Calculated properties

According to r²SCAN+U, Li2CuVO4 (Pna21) has a net magnetic moment μ of 0.00 μB per atom.